Computed values

orthorhombic GaCuYSi [Cmcm]
functional: DFT (r2SCAN)
resistivity–MFP product: 19.2 10⁻¹⁶ Ω m²
(ρλ)_min (best transport axis): 16.1 10⁻¹⁶ Ω m²
worst-axis ρλ product: 26.1 10⁻¹⁶ Ω m²
degree of current spin polarization (negative when minority-spin dominated): 0.00 %